Computed values

PBEsol on r2SCAN+rVV10 geometries run on anatase TiO2 with 1 Al for Ti and 1 V for Ti in 16 formula units, lowest arrangement found, stress-free, space group Pm, the ideal anatase cell's axes a ≤ b (remark: not checked against measurements) finished: average Born effective charge of V along the a axis = 6.04 e, mean vanadium dynamical effective charge along the b axis = 6.70 e, mean Born effective charge Z*cc of V = 6.56 e, average Born effective charge of O along the a axis = -3.17 e, mean oxygen dynamical effective charge along the b axis = -3.12 e, mean Born effective charge Z*cc of O = -2.79 e